Computed values

ScNaAs2O7 (C2), under biaxial strain of +2% in the (001) plane, other dimensions fixed by DFT-PBEsol -> calculated smallest valence-to-conduction band gap at the same k-point 3.459 eV
C5H4Br2OS2 (C2/c) by DSH -> calculated smallest valence-to-conduction band gap at the same k-point 4.763 eV
CdCu2SiSe4 (I-42m) by DFT-HSE06 -> calculated smallest valence-to-conduction band gap at the same k-point 1.521 eV, harmonic mean of the directional hole effective masses 0.319 m0
Ag2MgSiTe4 (I-42m), -1.5% strain applied along the [110] axis by M08-SO -> calculated smallest valence-to-conduction band gap at the same k-point 2.977 eV
arsenic pentachloride (P2_1/c) by rVV10 -> calculated smallest valence-to-conduction band gap at the same k-point 0.733 eV
arsenopyrite-type iridium pernitride, under biaxial strain of -2.25% in the (100) plane, other dimensions fixed by HSEsol -> calculated smallest valence-to-conduction band gap at the same k-point 1.826 eV
cadmium bromide, 2D sheet, same cell size and shape as CdCl2 by HSE06@PBE -> calculated smallest valence-to-conduction band gap at the same k-point 4.421 eV
ordered Rb0.5Na2.5As (P3m1) by r2SCAN0 -> calculated smallest valence-to-conduction band gap at the same k-point 1.378 eV
Ba2SrTe3 (P-3m1) by LDA (VWN) -> calculated smallest valence-to-conduction band gap at the same k-point 1.990 eV
In3Ga3P2Sb4 (Cm), ε_biax = +3% in the (001) plane by DFT-HSE06 -> calculated smallest valence-to-conduction band gap at the same k-point 0.272 eV
HgZn3S4 (P3m1), -1% biaxial strain in the (0001) plane by DFT-PBEsol -> calculated smallest valence-to-conduction band gap at the same k-point 0.800 eV
Cd3BeSe2Te2 (Pmm2) by revM11 -> calculated smallest valence-to-conduction band gap at the same k-point 5.814 eV, median photon energy of the optical transitions 10.12 eV